DFT results

Crystal; Symmetry; System; Functional; Result
W2SSe3; P-3m1; -; PBE+D3(BJ); "shear modulus (Hill average) 45.83 GPa; Young's modulus (Hill average) 109.4 GPa; elastic constant C11 213.9 GPa; elastic constant C12 40.33 GPa; elastic constant C13 12.25 GPa"
columbium carbide (NbC); Fm-3m; at the lattice parameters of HfC; revPBE; "density of states within about 0.2 eV of the Fermi level 0.434 states/eV per atom; mean Fermi velocity 7.141 10⁵ m/s"